Simulation summary

compound & case & method & remark & result \\
\hline
uncoated NiAl(110) substrate & ordered monolayer of the amine C18H39N (R-NH2 → RNH2*, R = octadecyl), grafting density 3.46 molecules/nm², 2 per simulation cell & rev-vdW-DF2 & not checked against measurements & reaction energy per molecule (from the uncoated surface and the gas, negative if favourable) -2.24 eV; reaction energy per area (from the uncoated surface and the gas, negative if favourable) -7.8 eV/nm²; work function of the uncoated surface 4.91 eV \\
clean Mo(110) & ordered monolayer of the phosphonic acid C6H2F5O3P (R-PO(OH)2 → RPO3H* + ½ H2, R = pentafluorophenyl), grafting density 2.86 molecules/nm², 1 per simulation cell & optB88-vdW on rev-vdW-DF2 geometries & not checked against measurements & reaction energy per molecule (from the uncoated surface and the gas, negative if favourable) -3.21 eV \\
uncoated TiN(100) substrate & ordered monolayer of the carboxylic acid C13H23F3O2 (R-COOH → RCOO* + ½ H2, R = 12,12,12-trifluorododecyl), grafting density 3.74 molecules/nm², 1 per simulation cell & rev-vdW-DF2 & not checked against measurements & reaction energy per molecule (from the uncoated surface and the gas, negative if favourable) -3.17 eV; reaction energy per area (from the uncoated surface and the gas, negative if favourable) -11.9 eV/nm²; work function of the uncoated surface 3.20 eV \\
uncoated MgO(100) substrate & ordered monolayer of the sulfonic acid C12H26O3S (R-SO3H → RSO3* + H*, R = dodecyl, H* on a surface anion), grafting density 3.25 molecules/nm², 2 per simulation cell & optB88-vdW on rev-vdW-DF2 geometries & not checked against measurements & reaction energy per molecule (from the uncoated surface and the gas, negative if favourable) -3.44 eV \\
uncoated AlN(10-10) substrate & ordered monolayer of the phosphonic acid C6H6F9O3P (R-PO(OH)2 → RPO3H* + H*, R = 1H,1H,2H,2H-perfluorohexyl, H* on a surface anion), grafting density 2.16 molecules/nm², 1 per simulation cell & rev-vdW-DF2 & not checked against measurements; protons moved, so the layer isn't quite the equation's product & reaction energy per molecule (from the uncoated surface and the gas, negative if favourable) -7.00 eV; reaction energy per area (from the uncoated surface and the gas, negative if favourable) -15.1 eV/nm² \\
bare Ta(110) & ordered monolayer of the thiol C6HF5S (R-SH → RS* + ½ H2, R = pentafluorophenyl), 3.72 molecules per nm², 2 per cell & rev-vdW-DF2 & not checked against measurements; a packing with broken molecules is lower, so the layer may not last & reaction energy per molecule (from the uncoated surface and the gas, negative if favourable) -2.95 eV; reaction energy per area (from the uncoated surface and the gas, negative if favourable) -11.0 eV/nm² \\
bare monoclinic ZrO2(-111) & ordered monolayer of the thiol C6H5F9S (R-SH → RS* + H*, R = 1H,1H,2H,2H-perfluorohexyl, H* on a surface anion), 2.25 molecules per nm², 1 per cell & rev-vdW-DF2 & not checked against measurements & reaction energy per molecule (from the uncoated surface and the gas, negative if favourable) -1.92 eV; reaction energy per area (from the uncoated surface and the gas, negative if favourable) -4.3 eV/nm² \\
pristine (10-10) surface of wurtzite ZnO & ordered monolayer of the phosphonic acid C6H2F5O3P (R-PO(OH)2 → RPO3H* + H*, R = pentafluorophenyl, H* on a surface anion), grafting density 2.39 molecules/nm², 2 per simulation cell & rev-vdW-DF2 & not checked against measurements; protons moved, so the layer isn't quite the equation's product & reaction energy per molecule (from the uncoated surface and the gas, negative if favourable) -3.57 eV; reaction energy per area (from the uncoated surface and the gas, negative if favourable) -8.5 eV/nm² \\
uncoated RuAl(110) substrate & ordered monolayer of the amine C8H19N (R-NH2 → RNH2*, R = octyl), grafting density 5.32 molecules/nm², 2 per simulation cell & r2SCAN+rVV10 on rev-vdW-DF2 geometries & not checked against measurements; r2SCAN+rVV10's magnetism here may be an artefact & reaction energy per molecule (from the uncoated surface and the gas, negative if favourable) -1.59 eV; work function of the uncoated surface 4.81 eV \\
bare ZrN(100) & ordered monolayer of the thiol C6H6S (R-SH → RS* + ½ H2, R = phenyl), 3.18 molecules per nm², 1 per cell & optB88-vdW on rev-vdW-DF2 geometries & not checked against measurements & reaction energy per molecule (from the uncoated surface and the gas, negative if favourable) -2.60 eV \\
bare Pt(111) & ordered monolayer of the phosphonic acid C12H24F3O3P (R-PO(OH)2 → RPO3H* + ½ H2, R = 12,12,12-trifluorododecyl), 5 molecules per nm², 1 per cell & BEEF-vdW on rev-vdW-DF2 geometries & not checked against measurements; includes a rearrangement of the surface & reaction energy per molecule (from the uncoated surface and the gas, negative if favourable) -0.87 eV \\
clean Ni(111) & ordered monolayer of the thiol C6H6S (R-SH → RS* + ½ H2, R = phenyl), grafting density 3.85 molecules/nm², 2 per simulation cell & optB88-vdW on rev-vdW-DF2 geometries & not checked against measurements; a ring has leant over, and binds through its carbons & reaction energy per molecule (from the uncoated surface and the gas, negative if favourable) -1.95 eV \\
adsorbate-free rutile-type SnO2(110) & ordered monolayer of the carboxylic acid C9H18O2 (R-COOH → RCOO* + H*, R = octyl, H* on a surface anion), grafting density 4.66 molecules/nm², 2 per simulation cell & r2SCAN+rVV10 on rev-vdW-DF2 geometries & not checked against measurements; sensitive to the slab's thickness; not every molecule is bonded to the surface; protons moved, so the layer isn't quite the equation's product & reaction energy per molecule (from the uncoated surface and the gas, negative if favourable) -2.65 eV \\
adsorbate-free rutile-type TiO2(110) & ordered monolayer of the carboxylic acid C7H5F9O2 (R-COOH → RCOO* + H*, R = 1H,1H,2H,2H-perfluorohexyl, H* on a surface anion), grafting density 2.61 molecules/nm², 1 per simulation cell & BEEF-vdW on rev-vdW-DF2 geometries & not checked against measurements; sensitive to the slab's thickness & reaction energy per molecule (from the uncoated surface and the gas, negative if favourable) -1.83 eV \\
clean Ta-terminated θ-TaN(0001) & ordered monolayer of the phosphonic acid C12H27O3P (R-PO(OH)2 → RPO3H* + ½ H2, R = dodecyl), grafting density 4.48 molecules/nm², 1 per simulation cell & BEEF-vdW on rev-vdW-DF2 geometries & not checked against measurements; the uncoated surface has a lower, rebuilt form & reaction energy per molecule (from the uncoated surface and the gas, negative if favourable) -3.35 eV \\
clean (001) surface of monoclinic HfO2 & ordered monolayer of the phosphonic acid C7H9O3P (R-PO(OH)2 → RPO3H* + H*, R = benzyl, H* on a surface anion), grafting density 2.53 molecules/nm², 2 per simulation cell & optB88-vdW on rev-vdW-DF2 geometries & not checked against measurements; the surface may rebuild to a lower form; protons moved, so the layer isn't quite the equation's product; includes a rearrangement of the surface & reaction energy per molecule (from the uncoated surface and the gas, negative if favourable) -4.43 eV \\
bare Ir(111) & ordered monolayer of the amine C6H7N (R-NH2 → RNH2*, R = phenyl), 4.49 molecules per nm², 2 per cell & rev-vdW-DF2 & not checked against measurements; a thicker slab probably binds a little more strongly; not every molecule is bonded to the surface & reaction energy per molecule (from the uncoated surface and the gas, negative if favourable) -1.15 eV; reaction energy per area (from the uncoated surface and the gas, negative if favourable) -5.2 eV/nm² \\
bare tetragonal SrTiO3(001), SrO-ended & ordered monolayer of the phosphonic acid C4H11O3P (R-PO(OH)2 → RPO3H* + H*, R = butyl, H* on a surface anion), grafting density 3.3 molecules/nm², 1 per simulation cell & optB88-vdW on rev-vdW-DF2 geometries & not checked against measurements; protons moved, so the layer isn't quite the equation's product & reaction energy per molecule (from the uncoated surface and the gas, negative if favourable) -3.44 eV \\
clean Ag(111) & ordered monolayer of the carboxylic acid C13H23F3O2 (R-COOH → RCOO* + ½ H2, R = 12,12,12-trifluorododecyl), grafting density 3.47 molecules/nm², 1 per simulation cell & r2SCAN+rVV10 on rev-vdW-DF2 geometries & not checked against measurements & reaction energy per molecule (from the uncoated surface and the gas, negative if favourable) -1.43 eV; work function of the uncoated surface 4.56 eV \\
bare Au(111) & ordered monolayer of the alcohol C18H38O (R-OH → RO* + ½ H2, R = octadecyl), 3.92 molecules per nm², 2 per cell & r2SCAN+rVV10 on rev-vdW-DF2 geometries & not checked against measurements; without the herringbone reconstruction & reaction energy per molecule (from the uncoated surface and the gas, negative if favourable) -0.70 eV; work function of the uncoated surface 5.30 eV \\
H-terminated diamond(111), with one H on each top C atom & ordered monolayer of the alkyne C12H5F17 (C-H* + R-C≡CH → C-CH=CHR*, R = 1H,1H,2H,2H-perfluorodecyl), grafting density 3.04 molecules/nm², 1 per simulation cell & BEEF-vdW on rev-vdW-DF2 geometries & not checked against measurements & reaction energy per molecule (from the uncoated surface and the gas, negative if favourable) -1.74 eV \\
bare α-Al2O3(1-102) & ordered monolayer of the amine C18H39N (R-NH2 → RNH2*, R = octadecyl), 4.11 molecules per nm², 1 per cell & BEEF-vdW on rev-vdW-DF2 geometries & not checked against measurements & reaction energy per molecule (from the uncoated surface and the gas, negative if favourable) -2.41 eV \\
clean Rh(111) & ordered monolayer of the amine C12H27N (R-NH2 → RNH2*, R = dodecyl), grafting density 4.02 molecules/nm², 1 per simulation cell & r2SCAN+rVV10 on rev-vdW-DF2 geometries & not checked against measurements & reaction energy per molecule (from the uncoated surface and the gas, negative if favourable) -2.26 eV; work function of the uncoated surface 5.24 eV \\
bare Re(0001) & ordered monolayer of the carboxylic acid C7H6O2 (R-COOH → RCOO* + ½ H2, R = phenyl), 5.08 molecules per nm², 2 per cell & r2SCAN+rVV10 on rev-vdW-DF2 geometries & not checked against measurements & reaction energy per molecule (from the uncoated surface and the gas, negative if favourable) -2.05 eV; work function of the uncoated surface 5.17 eV \\